r2SCAN+rVV10 gives R3̄m CaGa₂As₂(112̄0) with an I4₁md NbP(001) overlayer a shortest distance across of 2.48 Å and an interface dipole of 0.457 eV.